F-substituted β-Ga2O3(010) (rearranged, initially clean, 2.9 O replaced per nm², 2 F per replaced O), reaction O(surface) + F2(g) → 2 F(surface) + 1/2 O2(g), 1.37 nm² surface cell by RPBE//r2SCAN+rVV10 (remark: not checked against measurements; a rebuilt layer, which a real surface needn't reach) → coverage-averaged reaction energy, 0 → this coverage -4.13 eV
H/Si(100)-(2×1) at one H per dimer atom, reaction Si-H* + MoO2Cl2 → Si-MoO2Cl* + HCl at a full inhibitor layer of butylphosphonic acid (bound by BuPO3H2 + H* → PC4H10O3* + H2; 5.1 per nm²), less one molecule per cell,, 1.18 nm² supercell by HSE06-D3(BJ)//r2SCAN+rVV10 (remark: not checked against measurements; a higher saddle may lie on the way; from a constrained structure, not a true saddle; the true top may be higher) → apparent barrier (transition state vs. separated reactants) 1.94 eV, surface reaction barrier starting from the adsorbed state 2.91 eV, increase in TS energy caused by the inhibitor, relative to the uninhibited surface, each at its best site 1.51 eV
wurtzite ZnO, Co interstitial (Co_i), under the most favourable growth conditions for the dopant, Δμ_Co = 0 eV relative to the elemental phase by r2SCAN with HSE06 band edges (remark: a lower state may be missing; an unsure finite-size correction; not checked against measurements) → formation energy (charge +3, Fermi level at VBM) -1.20 eV
gaseous WCl2Br2, name: dibromodichlorotungsten by PBE0-D3(BJ)//ωB97X-D3(BJ) (remark: not checked against measurements) → ionisation energy (vertical) 8.14 eV, adiabatic ionization energy 7.92 eV, vertical electron affinity 1.67 eV, EA (adiabatic) 2.20 eV, vertical electron detachment energy of the anion 2.78 eV
splitting of Si(CH3)3–OSiH3 (a cluster mimicking low-k organosilica) at the Si–O bond by HF2⁻ under aqueous conditions, extra explicit waters: 3, etchant: 1 M, mechanism: associative by ωB97M-V/C-PCM//B3LYP-D4 (remark: this method missed its lab check; the change with temperature is unreliable) → log10(k_Eyring/s⁻¹) per bond at 80 °C with 1 mol/L etchant -2.2
vacancy of Se beside a vacancy of Se in free-standing monolayer PdSe2 (pentagonal) by HSE06 hybrid DFT (remark: such sites, shapes and spins missed their lab check) → μ_spin, net, at charge +1 1 μ_B
Si-Br bond scission by HF in the halogen-etched Si model cluster Si(SiH3)3-Br in water, extra explicit waters: 3, etchant: 1 M, mechanism: associative by LC-ωPBE-D3(BJ)/SMD//B3LYP-D4 (remark: this method missed its lab check; rough, as its top isn't a saddle) → largest free energy barrier at 25 °C measured from the reactants or any preceding minimum 46.5 kJ mol⁻¹, log10(k_Eyring/s⁻¹) per bond at 25 °C with 1 mol/L etchant 4.6
gas-phase reaction WCl5 + B(OH)(OSiH3)2 → W(OB(OSiH3)2)Cl4 + HCl, second reactant: a molecular model of boron's hydroxyl; surface modeled: silica by ωB97M-V//ωB97X-D3(BJ) → κ_Eck at 100 °C for the highest-lying TS 1.8, κ_Eck at 200 °C for the highest-lying TS 1.4, κ_Eck at 300 °C for the highest-lying TS 1.3, κ_Eck at 400 °C for the highest-lying TS 1.2